According to r²SCAN, the (001) face of manganese germanide (Mn3Ge5) (No. 118) (outermost layer a half-occupied layer of MnGe2, subsurface Mn) has a work function of 4.34 eV.
At the r2SCAN+rVV10 level, YPSe3S (No. 2) shows a layer thickness between outermost nuclei of 5.56 Å, a layer spacing in the crystal of 7.15 Å and a shortest contact between layers of 3.65 Å.
According to r²SCAN, the (10-3) face of CuAl intermetallic (No. 11) (outermost layer CuAl, subsurface CuAl) has a work function of 4.62 eV.
At the r²SCAN level, a randomly substituted solid solution of TiIr1.5Zn1.5 (No. 221) shows an energy of formation of -0.54 eV/atom.
According to r²SCAN, the (110) barium calcium tungsten oxide surface (No. 87) (outermost layer a half-occupied layer of Ba, subsurface O) has a surface energy of 1.14 J/m2.
According to HSE, the (001) NbSbF10 surface (No. 2) (outermost layer F, subsurface F and F, from the bulk band edges) has an electron affinity of 4.90 eV.
At the r2SCAN+rVV10 with HSE06 band edges level, Mg on In's site in MgIn2SnAs4 (I-42m) shows a transition level above valence band (0/-1) of 0.03 eV and a transition level below conduction band (0/-1) of 0.89 eV.
According to r2SCAN+U+rVV10, vanadium(IV) oxybromide (No. 71) has an exfoliation energy of 16.3 meV/Å², an exfoliation energy of 53 meV/atom, a layer ionisation energy of 6.79 eV, a layer electron affinity of 6.44 eV and a layer net moment of 1 μB per formula unit.